[HSE06] rhombohedral MgSnC₂O₆ [R-3, No. 148], neutral vacancy on the tin sublattice (VSn), supercell of 40 atoms: average outward relaxation of the first-neighbor shell around the defect = 0.102 Å, largest displacement magnitude among host-lattice atoms = 0.481 Å
[r²SCAN] ZrNb2N3 [R32], neutral Zr-on-Nb antisite (site 2 of 2), 48-atom cell: average outward relaxation of the first-neighbor shell around the defect = 0.024 Å, largest displacement magnitude among host-lattice atoms = 0.034 Å
[r²SCAN] monoclinic CdHg₇S₄Se₄ [Pm, No. 6], neutral antisite sulfur on the selenium sublattice (SSe) (site 1 of 4), supercell of 32 atoms: average outward relaxation of the first-neighbor shell around the defect = -0.080 Å, largest displacement magnitude among host-lattice atoms = 0.107 Å
[r²SCAN] orthorhombic Nb₄SiC₂ [Cmcm, No. 63], neutral vacancy on the niobium sublattice (VNb) (4-fold site), supercell of 42 atoms: average outward relaxation of the first-neighbor shell around the defect = 0.072 Å, largest displacement magnitude among host-lattice atoms = 0.091 Å
[r²SCAN] monoclinic CsTiTe₂ [C2/c, No. 15], neutral vacancy on the titanium sublattice (VTi), supercell of 32 atoms: average outward relaxation of the first-neighbor shell around the defect = 0.080 Å, largest displacement magnitude among host-lattice atoms = 0.262 Å
[r²SCAN] monoclinic Sr₂Au₃Ag [Cm, No. 8], neutral vacancy on the silver sublattice (VAg), supercell of 24 atoms: average outward relaxation of the first-neighbor shell around the defect = -0.033 Å, largest displacement magnitude among host-lattice atoms = 0.202 Å
[r²SCAN] tetragonal Sc₄AsS₃ [I4/mmm, No. 139], neutral vacancy on the scandium sublattice (VSc) (next to 1 As and 5 S), supercell of 32 atoms: average outward relaxation of the first-neighbor shell around the defect = 0.015 Å, largest displacement magnitude among host-lattice atoms = 0.066 Å
[r²SCAN] Cd2Zn4S3Te3 [P3m1], neutral Te vacancy (site 3 of 3), 48-atom cell: average outward relaxation of the first-neighbor shell around the defect = -0.300 Å, largest displacement magnitude among host-lattice atoms = 0.551 Å
[r2SCAN+rVV10] Ta2Mo2S3Se5 [P3m1], neutral Ta-on-Mo antisite (site 2 of 2), 36-atom cell: average outward relaxation of the first-neighbor shell around the defect = 0.033 Å, largest displacement magnitude among host-lattice atoms = 0.041 Å
[HSE06] CaPbSn2O6 [Amm2], neutral Pb-on-Sn antisite, 30-atom cell: average outward relaxation of the first-neighbor shell around the defect = 0.073 Å, largest displacement magnitude among host-lattice atoms = 0.174 Å
[r²SCAN] tetragonal BaAg₂InSe₄ [I-42m, No. 121], neutral vacancy on the barium sublattice (VBa), supercell of 32 atoms: average outward relaxation of the first-neighbor shell around the defect = 0.011 Å, largest displacement magnitude among host-lattice atoms = 0.119 Å
[r²SCAN] rhombohedral Cd₇ZnSeTe₇ [R3m, No. 160], neutral antisite tellurium on the cadmium sublattice (TeCd) (site 3 of 7), supercell of 48 atoms: average outward relaxation of the first-neighbor shell around the defect = 0.176 Å, largest displacement magnitude among host-lattice atoms = 0.425 Å